Calculated properties

[HSE06 on r2SCAN+rVV10 geometries] perovskite-type SrTiO₃ in which barium replaces 1 of the strontium atoms and hafnium replaces 1 of the titanium atoms in 8 formula units, one quasi-random cell, stress-free, space group R3 (remark: not checked against measurements): calculated band gap = 3.75 eV
[LAK on r2SCAN geometries] low-density amorphous structure of InGaZnO₄ at 5.24 grams per cubic centimetre, O atom (bonded to 1 In and 2 Zn; to 2 In and 1 Zn without the defect; 2.63 Å from the defect) at an O vacancy with one H 2.3 Å away (charge +1; as H on metal; the missing O was bonded to 1 In, 1 Ga and 1 Zn; the metals nearest to the vacant site are In at 2.1 Å, Zn at 2.4 Å, Ga at 3.3 Å, In at 3.5 Å and Zn at 3.7 Å) (remark: such values missed their lab check; a learned potential made the glass; includes a lasting rearrangement of the glass; the sign means little, as η is near 1): quadrupole coupling C_Q of ¹⁷O = -3.96 MHz
[PBE0-D3(BJ)/SMD//B3LYP-D4] NbO(OH)₂-NHNbO(OH)₂ + HF/H₃O⁺ reaction (aq, Nb–N cleavage, cluster model of oxidized Nb nitride surface), pathway with the new ligand coordinating to the metal first, 3 additional explicit waters, preformed etchant complex at 1 mol/L (remark: this method missed its lab check; the metal has fewer neighbors than in many solids, so may react far more easily than its film; the metal may hold too few waters; ωB97M-V's barriers on metals are below measured ones; forms with a further bridge, which can be much lower, were left out): Gibbs energy barrier at 25 °C (largest rise from the reactants or any minimum reached first) = 29.0 kJ/mol, log10 of the Eyring rate per bond in s⁻¹ (25 °C, 1 mol/L of preassociated etchant) = 7.7
[r²SCAN] zinc blende ZnS, Pb_{Zn}, q = +2 (remark: such values missed their lab check, which had only other elements): initial-state S 2p binding-energy shift from the perfect crystal (mean over 4 atoms 2.5 Å from the defect's centre) = 1.62 eV, initial-state Zn 2p binding-energy shift from the perfect crystal (mean over 11 atoms 3.9 Å from the defect's centre) = 0.86 eV
[HSE06] interstitial O near the interface of SiO₂ with the polar 4H-SiC faces, (0001) and (000-1), 2.2 Å into the 4H-SiC from interface 2, the C face, (000-1), of 4H-SiC against SiO2, bonded to 3 Si at charge +2, bonded to 1 C + 2 Si at charge -2 (remark: one site in one model; shallow levels aren't counted; includes a wider rearrangement of the stack; involves a charge that breaks a bond of the interface's own; the defect moves or rebonds away from this site; its depth differs with its charge): stable charge with the Fermi level at the VBM of 4H-SiC = 2 e, stable charge with the Fermi level at the CBM of 4H-SiC = -2 e
[r2SCAN+rVV10] α-cristobalite SiO₂(101) with single silanols (one OH per surface Si) at 4.9 per nm², reaction O-SiHCl2* + OH → O-SiHCl(OH)* + Cl (ligand's substitution by a radical; following O-H* + SiHCl3 → O-SiHCl2* + HCl; the grafted Si is bonded to one O of the surface), cell cross-section 1.63 nm² parallel to the surface (remark: not checked against measurements): reaction energy (from the separated reactants to the separated products) = -1.09 eV, reaction energy (from the separated reactants to the adsorbed products, before desorption) = -1.16 eV, desorption energy of the gaseous product = 0.07 eV
[r2SCAN with semicore states] non-crystalline In–Ga–Zn oxide with [In]:[Ga]:[Zn] = 2:1:3, Zn atom (bonded to 4 O at 1.90 to 2.06 Å), undefected host, quenched structure no. 4 (remark: such values missed their lab check; a learned potential made the glass): quadrupole coupling C_Q of ⁶⁷Zn = 11.4 MHz
[HSE06] HfZrO4 (Pc), Ag on Hf's site, polar orthorhombic phase, Hf and Zr in alternate (001) planes, charge -2, spin 1/2, about C1 symmetry, nucleus: Zr with 7 O at 2.05 to 2.24 Å, 3.44 Å from the atom with the most spin (remark: hardly checked against measurements for such a metal; the isotropic part lacks core polarization): axial ⁹¹Zr hyperfine coupling b (A∥ = a + 2b) = -0.28 MHz
[ωB97M-V/C-PCM//B3LYP-D4] Si-Ge bond oxidation by H₂O₂ + F⁻ (aqueous, SiGe cluster model SiH₃-GeH₃), stepwise oxidation by 1 molar preassociated etchant with 3 added explicit waters (remark: this method missed its lab check; the change with temperature is unreliable; ωB97M-V's barriers for Ge and SiGe are far above those from measured etch rates): log10 of the Eyring rate per bond in s⁻¹ (80 °C, 1 mol/L of preassociated etchant) = -2.5
[rev-vdW-DF2] *HCOOH → *HCOO + *H on C₂H₅*-precovered Ru(0001), 4.9 C₂H₅* nm⁻², 1.02 nm² of surface per periodic cell (remark: not checked against measurements; the layer has a lower arrangement that the search missed; the search may have missed a lower arrangement of the layer): reaction energy (each species adsorbed separately) = -1.30 eV
[PBE0-D3(BJ)//ωB97X-D3(BJ)] gas-phase dissociative electron attachment e⁻ + GaCl2(hfac) → GaCl(hfac)⁻ + Cl, hfac: hexafluoroacetylacetonato (remark: not checked against measurements): thermochemical threshold energy at 0 K = 1.27 eV
[PBEsol on HSE06 geometries] 4H-SiC, nearest-neighbor Be_{Si}–Ti_{Si} pair, 4H polytype, charge -1, spin 1/2, on the hexagonal site of Si and the quasi-cubic site of Si, about C1 symmetry, nucleus: Si with 4 C at 1.86 to 1.90 Å, 1.86 Å from the atom with the most spin, the highest in isotropic coupling's size of 3 such (remark: the isotropic part lacks core polarization): isotropic ²⁹Si hyperfine coupling a = 17.4 MHz, axial ²⁹Si hyperfine coupling b (A∥ = a + 2b) = -0.81 MHz
[r²SCAN] hexagonal La2O3 (P-3m1), interstitial O next to interstitial O, charge -2, at a 6-fold site of O, C1 symmetry, local vibrational mode: the 5th highest of 6, mostly of atoms other than the defect's O and O (remark: its lab check passed, but had no case like this; may lie within the host's longitudinal optical band): harmonic wavenumber = 567 cm-1
[HSE06 on r2SCAN geometries] amorphous GaZnO_x (Ga/Zn = 5/1), O atom (bonded to 2 Ga and 1 Zn; 3.16 Å from the defect) at interstitial H (charge -1; as H on metal; nearest metals Ga at 1.7 Å, Zn at 1.7 Å, Ga at 3.0 Å, Ga at 3.1 Å and Ga at 3.2 Å) (remark: such values missed their lab check; a learned potential made the glass; usually not the lowest form at this charge; includes a lasting rearrangement of the glass): quadrupole coupling C_Q of ¹⁷O = 6.42 MHz
[r2SCAN+rVV10] O-deficient, Ca-doped monoclinic Hf₀.₂₅Zr₀.₇₅O₂ (P21/c), 6.25% of cation sites holding Ca and 3.12% of O sites empty for charge neutrality, fully relaxed Zr₂₃Hf₇Ca₂O₆₂ supercell, one special quasi-random structure (remark: not checked against measurements): mean optical permittivity = 4.68
[PBEsol] Ta (#229), Hf randomly substituted for Ta, 12.0 defects per 100 lattice sites: root-mean-square displacement of the atoms from their lattice sites = 0.06 Å, largest principal strain against the perfect crystal at equal volume (in any cell, uncertain by up to 2 points) = 0.4 %
[LDA] polar orthorhombic (Pca21) ZrO2 with Sn on 6.25% of the cation sites, clamped to the polar phase's (111) plane at -2% biaxial strain, in its own lowest orientation, one quasi-random Zr30Sn2O64 cell (remark: not checked against measurements): shortest edge of the pseudocubic cell = 4.982 Å, middle edge of the pseudocubic cell = 4.992 Å, longest edge of the pseudocubic cell = 5.172 Å
[r2SCAN+rVV10 with PBEsol's Born charges and ε∞] perovskite-type SrTiO₃ in which bismuth replaces 2 of the strontium atoms and scandium replaces 2 of the titanium atoms in 8 formula units, single special quasi-random cell, stress-free bulk, Cc, pseudocubic a ≤ b ≤ c, single domain, 0 K, fixed strain (remark: this method missed its lab check; the cell is polar, so this may be a frozen ferroelectric's response; omits the quantum motion that keeps real SrTiO3 non-polar): mean static permittivity = 61.6, static permittivity along a = 105, static permittivity along b = 39.7, static permittivity along c = 39.7
[harmonic transition-state theory on optB88-vdW//rev-vdW-DF2] reaction Hf(CH3)2Cp2* → Hf(cyclo[CCHCHCHCH])(CH3)2(Cp)* + H* on Hf/N-terminated HfN(100) (remark: the same calculation in rev-vdW-DF2 missed its lab check on barriers; the saddle has no imaginary mode on a rigid slab): log10 of the backward rate constant in s⁻¹ (300 °C, per site at unit coverages) = -9.5, log10 of the reaction probability per collision from the gas (300 °C) = -0.3
[binary-encounter-Bethe (BEB) theory on Hartree-Fock orbitals with an ωB97M-V threshold] gaseous Hf(vinyl)(NMe2)3, name: tris(dimethylamido)(vinyl)hafnium (remark: not checked against measurements): peak total electron-impact ionization cross section = 32.8 Å², electron energy at the peak of the ionization cross section = 74 eV
[rev-vdW-DF2] SiH₂Cl₂* → SiH₂Cl* + Cl* over Si-terminated NbSi₂(101̄2) in the presence of 3.9 N(CH₃)₂ per nm², 1.53 nm² of surface per periodic cell (remark: this method missed its lab check on clean surfaces' barriers; an adsorbed state may be short-lived; it may split as it lands; the barrier may be far too high, as the path may not begin at the reactant's lowest pose; the layer rearranges into a higher form than its reference, and a lower one may exist; getting through the layer probably has a higher barrier; the saddle is mainly another motion than the bond's breaking; further bonds break past the saddle): activation barrier from the adsorbed reactant = 0.45 eV
[HSE06] Si, nearest-neighbor Bi_{Si}–Pt_{Si} pair, charge 0, spin 1/2, about Cs symmetry, nucleus: Si with 3 Si at 2.34 Å and 1 Bi at 2.62 Å, 4.34 Å from the atom with the most spin, mean of 2 alike (remark: the ground state is unsure): net spin on the atom (in its Voronoi cell) = 0.038 electrons, net s spin on the atom (in its PAW sphere) = 0.001 electrons, net p spin on the atom (in its PAW sphere) = 0.012 electrons, net d spin on the atom (in its PAW sphere) = 0.001 electrons
[TASK] Si on Ga's site with added H near the interface of pseudomorphic Al0.25Ga0.75N on GaN(0001), 3.6 Å into the GaN from interface 1, the Ga face, (0001), of GaN against Al0.25Ga0.75N (remark: one site in one model; one charge is only metastable; the passivant doesn't stay bonded at the defect; the same calculation in HSE06 missed its lab check): transition level above valence band of GaN (+2/+1) = 3.14 eV
[PBEsol] an NbOI2-type monolayer of NbOI2, at -2% strain along the halogen-bridged axis with the other axis held, uniform polarization reversal at fixed lattice (remark: not checked against measurements): switching barrier = 0.43 meV per 8-atom cell